Simulation summary

crystal & symmetry & case & theory & remark & result \\
\hline
amorphous indium zinc oxide with an atomic In:Zn ratio of 1:5 & - & Zn atom (bonded to 4 O at 1.89 to 2.06 Å), defect-free quenched configuration #4 & LAK on r2SCAN geometries & such values missed their lab check; a learned potential made the glass & C_Q (e²qQ/h) of ⁶⁷Zn 31.9 MHz \\
monoclinic hafnia & - & Br atom occupying an O lattice site, charge +2, spin 1/2, on the O site with 3 Hf at a mean 2.08 Å, about C1 symmetry, nucleus: O with 4 Hf at 2.17 to 2.28 Å, 4.89 Å from the atom with the most spin & r2SCAN on HSE06 geometries & this charge is never the stable one & C$_{Q}$(¹⁷O) -0.64 MHz; spin density integrated over the atom's Voronoi cell 0.033 electrons \\
Ga-decorated bcc Mo Σ3(110) twist GB & - & areal solute density 1/0.84 nm⁻² & RPBE & only its sign in r2SCAN was checked against measurements & Rice-Wang embrittlement energy per solute atom, signed negative for embrittlers and positive for cohesion enhancers, solute at its lowest-energy site on either fracture surface -1.10 eV \\
amorphous indium gallium zinc oxide (In:Ga:Zn = 1:2:1 in atomic ratio) with interstitial hydrogen & - & model 2 (171 atoms/cell) & HISS + transition-state theory with r2SCAN prefactors & a learned potential made the glass; the activation energy is too high, to judge by measurements & log10(D [cm²/s]) (q = +1, T = 100 °C) -18.7; log10(D [cm²/s]) (q = +1, T = 200 °C) -15.1; log10(D [cm²/s]) (q = +1, T = 300 °C) -12.8; log10(D [cm²/s]) (q = +1, T = 400 °C) -11.3 \\
Ni_i in amorphous La$_{2}$Hf$_{2}$O$_{7}$ & - & charge +1, Fermi level at the gap centre, ⟨lowest-energy site⟩ averaged over the simulation cells & HSE06 on r2SCAN geometries & not checked against measurements; a learned potential made the glass & formation energy with μ_Ni set to the energy of an isolated Ni atom -3.04 eV \\
amorphous HfO$_{2}$/amorphous SiO$_{2}$ heterostructure & - & O atom (bonded to 1 Si at 1.64 Å and 2 Hf at 2.26 to 2.33 Å; 2.6 Å from the defect's centre; 1.0 Å into the amorphous HfO2 from the interface) at interstitial H (charge -1; 1.5 Å into the amorphous SiO2 from the interface) in a stack & HSE06 ΔSCF & atoms' shifts narrowly missed their lab check; one small model of the interface & O 1s core-level shift relative to the same atom in the defect-free structure -0.05 eV \\
AlN in the flat-layer P6_3/mmc-type hexagonal structure (planarity imposed), 33.3% of cation sites occupied by Y & - & pinned to the wurtzite polymorph's (0001) surface mesh, biaxial in-plane strain of +1%, cation disorder from a single Al$_{32}$Y$_{16}$N$_{48}$ SQS & r2SCAN+rVV10 & - & average Bader charge per Al atom 2.49 e; average Bader charge per Y atom 1.95 e; average Bader charge per N atom -2.31 e \\
ligand-exchange pathway from GeH$_{2}$Cl$_{2}$ + AlH$_{3}$ to GeH$_{3}$Cl + AlH$_{2}$Cl in the gas phase & - & - & CCSD(T)//ωB97X-D3(BJ) & not checked against measurements & enthalpy of reaction at 298 K -96.5 kJ mol⁻¹ \\
RhSi (rhodium silicide) & No. 62 & Ge atom occupying a Rh lattice site & r2SCAN & - & Ge Bader charge 0.04 e; local magnetic moment on Ge 0 μ_B; defect relaxation volume 5.3 Å3; minimum Ge-Si distance 2.53 Å; minimum Ge-Rh distance 2.75 Å \\
3C-silicon carbide & No. 216 & complex formed by a C antisite on the Si site and a N atom occupying a C lattice site, 3C polytype, charge 0, spin 1/2, about C3v symmetry, nucleus: Si with 4 C at 1.87 to 1.91 Å, 2.66 Å from the atom with the most spin, mean of 3 alike & r2SCAN on HSE06 geometries & the isotropic part lacks core polarization & ²⁹Si Fermi contact term -45.9 MHz; A$_{dip}$(²⁹Si) (A∥ = A$_{iso}$ + 2A_dip) -2.94 MHz \\
bare Pt(111) surface & - & surface Pt atom (bonded to 9 Pt, and to N of the adsorbate; 0.4 Å above the adsorbate-free surface's top heavy atom; one of 3 alike) beside intact adsorbed HfCp(NMe2)3, at a coverage of 0.94/nm² & PBEsol ΔSCF on r2SCAN+rVV10 geometries & its lab check passed, but had no case like this & BE(Pt 4f7/2) relative to the Fermi edge with single-line experimental calibration 71.41 eV; Pt 4f7/2 core-level shift with respect to the substrate line 0.35 eV \\
gaseous AsOI2 & - & name: diiodooxoarsenic & binary-encounter-Bethe (BEB) theory on G0W0 levels//ωB97X-D3(BJ) & this method missed its lab check & maximum total EI cross section 15.7 Å² \\
α-cristobalite SiO$_{2}$(101) slab with single (Q3) silanols at a coverage of 4.9 nm⁻² & - & C atom (in a molecule with no bond to the surface; bonded to 3 H and C) of intact adsorbed RuCpEt(CO)2, at a coverage of 0.61/nm² & HSE06 ΔSCF on r2SCAN+rVV10 geometries & not checked against measurements & core-level C 1s binding-energy shift (relative to C bonded to 3 H and C in gaseous RuCpEt(CO)2) 0.20 eV \\
the gas-phase protolysis BI(CH3)2 + HI → BI2CH3 + CH4 & - & - & r2SCAN-D4//ωB97X-D3(BJ) & the same calculation in ωB97M-V missed its lab check on activation energies & H(TS) − H(separated reactants) at 298 K on the singlet (S = 0) surface 76.7 kJ mol⁻¹ \\
Al$_{3}$Ru$_{2}$ & No. 139 & S at an interstitial site, lowest-energy site, S coordinated by 2 Al and 4 Ru, relative to gas-phase S$_{2}$ & PBEsol on rescaled r2SCAN geometries & not checked against measurements & heat of solution without zero-point correction 1.16 eV; ΔE$_{sol}$ (with r2SCAN ZPE correction) 1.21 eV \\
In diffusion along the Ir(111)/Ti-terminated TiN(111) coincidence interface & - & 16:13 coincidence cell, rotation angle 13.9°, TiN strained by 0.8% and 0.8% & RPBE & the same calculation in r2SCAN missed its lab check; an idealized interface; metastable, as the host can rebuild around the defect & sum of migration energy along [$\bar{1}$01] and any defect formation energy 3.29 eV; sum of migration energy along [1$\bar{2}$1] and any defect formation energy 3.29 eV; activation energy in the easiest direction minus the bulk value -0.38 eV; minimum Q$_{gb}$ plus segregation energy, relative to lattice diffusion -0.77 eV \\
reaction Ru(cymene)* → Ru(cyclo[C(C(CH3)2)CHCHC(CH3)CHCH])* + H* on Ru(10-11) & - & cymene: p-cymene & harmonic transition-state theory on r2SCAN+rVV10//rev-vdW-DF2 & the same calculation in rev-vdW-DF2 missed its lab check on barriers; an adsorbate's ring lies on the surface, and has nearly left its metal & log₁₀(k_−1/s⁻¹), reverse step, per site with θ = 1 for each reacting adsorbate, T = 300 °C -1.5 \\
the reaction CH3* → CH2* + H* on Ir(211) precovered with 8.2 CH3 per nm² & - & 1.09 nm² cell & rev-vdW-DF2 & this method missed its lab check on clean surfaces' barriers; the barrier may be too high, as the path starts above the reactants' lowest state & activation energy from the adsorbed reactant 0.53 eV; TS energy shift, covered minus clean surface, gas-referenced 1.62 eV \\
restructured, hydroxylated tetragonal-phase SrTiO$_{3}$(001) slab, SrO-terminated, with OH bridging pairs of Sr and lattice OH, 6.6 OH per square nanometre swapped for Cl & - & periodic surface cell, 1.21 nm² in area & r2SCAN+rVV10 & a rebuilt layer, which a real surface needn't reach; from a provisional projection & initial mean ICOHP of the Sr–O back bonds that survive modification, for surface Sr that ends up lifted and bonded to 4 added Cl -0.90 eV; ICOHP_avg of retained Sr–O back bonds following the modification step (lifted surface Sr coordinated by 4 introduced Cl) -0.93 eV \\
beta-gallium(III) oxide & - & Al atom occupying a Ga lattice site, neutral defect on the tetrahedral Ga site & HSE06 (partly with r2SCAN force constants) + T-matrix & not checked against measurements & lowest resonance frequency in phonon scattering from the phase shifts, including broad resonances 5.3 THz \\
reactant complex of the gas-phase protolysis MoHCp(CO)3 + HCOOH → Mo(HCOO)Cp(CO)3 + H2 & - & spin-zero state & r2SCAN-D4//ωB97X-D3(BJ) & not checked against measurements & ΔH(298 K) relative to separated reactants -19.4 kJ mol⁻¹ \\
one He atom on free-standing monolayer h-BN with a divacancy & - & permeation TS & r2SCAN+rVV10 & - & opening enlargement, mean lateral displacement of the nearest B atoms away from the guest 0.13 Å; maximum displacement of the membrane atoms 0.92 Å; substrate deformation energy 0.44 eV; net magnetic moment 0.00 μ_B; magnitude of the largest atomic moment opposing the main one, in its PAW sphere 0.66 μ_B; largest absolute atomic moment inside the PAW augmentation sphere 0.66 μ_B \\
GaSe-type Ga$_{2}$SeTe bilayer (upper layer Se-Ga-Ga-Te, lower layer Te-Ga-Ga-Se, from the bottom) sliding from AbbA BccB to AbbA CaaC stacking & - & stacking notation starts at the bottom, capitals mark anions & optB86b-vdW & not checked against measurements & lattice constant set equal to that of the freestanding monolayer 3.935 Å; change in the electrostatic potential jump, upper minus lower vacuum 28.1 mV; switchable vertical polarization in 2D (half the absolute difference in areal dipole density between the two states) 0.124 pC/m; C$_{11}$ (2D, monolayer) 65.1 N/m; C$_{12}$ (2D, monolayer) 14.3 N/m \\
RuSi (ruthenium monosilicide) & No. 221 & Br diffusing interstitially, path involves Si kick-out, forming Br_Si & r2SCAN+rVV10 on rescaled r2SCAN geometries & not checked against measurements; the small cell strains the interstitial, raising its energy; the small cell strains the saddle, raising its energy; the barrier differs much at the rougher settings that chose the path & migration energy for three-dimensional diffusion excluding zero-point energy 1.18 eV; 3D diffusion barrier with r2SCAN zero-point correction 1.17 eV \\